MgZnO₂ (space group Pmc2₁, no. 26), Ni substituting for Mg (Ni_Mg), atomically ordered alloy; DD-RSH-CAM (remark: this charge state isn't settled); d_NN(Ni–O) at q = 0: 1.98 Å; displacement of Ni from the lattice site in charge state 0: 0.04 Å
YAG (Y₃Al₅O₁₂), Ni substituting for Y (Ni_Y); DD-RSH-CAM; d_NN(Ni–O) at q = +2: 1.96 Å; displacement of Ni from the lattice site in charge state +2: 0.67 Å; d_NN(Ni–O) at q = +1: 1.99 Å; displacement of Ni from the lattice site in charge state +1: 0.69 Å; d_NN(Ni–O) at q = 0: 2.01 Å; displacement of Ni from the lattice site in charge state 0: 0.63 Å
tetragonal BaTiO3 (space group P4mm), Ni on Ti's site; DFT (r2SCAN) (remark: the perfect host is probably unstable at 0 K; this charge state isn't settled); d_NN(Ni–O) at q = +2: 1.84 Å; displacement of Ni from the lattice site in charge state +2: 0.42 Å